DFT results

Sc₃CuO in P4/mbm by PBEsol => electronic density of states near the Fermi level (within about 0.2 eV) 0.784 states/eV per atom, Hill-averaged shear modulus GH 66.31 GPa, polycrystalline Young's modulus (Hill) 166.4 GPa, C11 207.4 GPa, C12 63.15 GPa, C13 68.26 GPa
rock-salt ytterbium arsenide by PBEsol (remark: without LO-TO splitting) => highest optical phonon frequency at Γ 174 cm⁻¹
Cu₃Fe₂Co in Pm by PBEsol => electronic density of states near the Fermi level (within about 0.2 eV) 0.809 states/eV per atom, DOS spin polarization near EF -52.35 %, maximum spin magnetic moment on a single atom 2.412 μB
Ba₄Hf₃S₁₀ in I4/mmm by PET-MAD-S 1.6 (machine-learned potential) => formation energy -2.21 eV per atom
potassium hexachlorocadmate in R3̄c, under biaxial strain of +3% in the (0001) plane by HSE06 => calculated min. direct gap 5.506 eV, strain energy Es 4.380 meV atom⁻¹, mean in-plane stress σ∥ (positive = tensile) 0.861 GPa
Pb₄ZnSeTe₄ in Cm by PBEsol => Hill-averaged shear modulus GH 10.96 GPa, polycrystalline Young's modulus (Hill) 27.78 GPa, νH 0.268, aggregate compressional wave velocity VP 2.082 km/s, polycrystalline shear wave velocity 1.172 km/s, elastic-constant Debye temperature TD 123.7 K
CoAu₂SnIn in P3m1, without spin polarization by RPA@PBEsol (remark: doubtful: it includes the strain energy of another functional's geometry) => energy difference ΔE relative to the calculation started from ferromagnetic (FM) order 3.43 meV per Co atom
W5Ag3 in Cmm2 by PET-OMat-S (machine-learned potential) => mean atomic volume 16.7 Å³/atom
indium monoselenide in I4/mmm by r2SCAN => unit cell dimension a 4.174 angstrom, c lattice constant 11.51 angstrom, density ρ 6.419 g cm⁻³, average nearest-neighbor distance 2.648 angstrom, shortest Se–neighbor distance in the first coordination shell 2.648 angstrom, maximum distance from Se to its first-shell neighbors 3.386 angstrom [experiment: InSe (phase not stated): density 5.55 g/cm³]
W₂MoSe₆ in P6̄m2, pressure: 1.5 GPa by rev-vdW-DF2 => mh* (harmonic average over directions) 0.939 m₀
MgCdPt3Si in R3m by PBEsol => mean atomic volume 16.1 Å³/atom
In3GaAs2Sb2 in Amm2, +1% biaxial strain in the (010) plane by PBEsol => mean atomic volume 30.3 Å³/atom